GGA-PBEsol predicts that Mg$_{5}$CaP$_{4}$ [P$\bar{3}$m1] has an elastic Debye temperature of 474.0 K.

GGA-PBEsol predicts that Cd$_{3}$ZnTe$_{4}$ [R3m] has an elastic Debye temperature of 171.5 K.

HSE predicts that La2Pt2Zn [Immm] has an elastic Debye temperature of 210.3 K.

PET-OMat-S (machine-learned potential) predicts that MoFe$_{5}$Ge$_{2}$ [P$\bar{4}$m2] has an elastic Debye temperature of 384.9 K.